Calculated properties

formula; symmetry; case; theory; remark; fault energy [mJ/m²]
CSi; #216; (111) coherent twin boundary, rotation twin, stretched 3% perpendicular to the twin plane, work against the corresponding constant stress counted; HSE06 on r2SCAN geometries; not checked against measurements; -16.5
BN; #216; APB on (110), after in-plane rigid-body translation from the ideal structure, free electron concentration 2×10²⁰ cm⁻³; HSE06 on r2SCAN geometries; "not checked against measurements; the cell has little or no gap"; 6111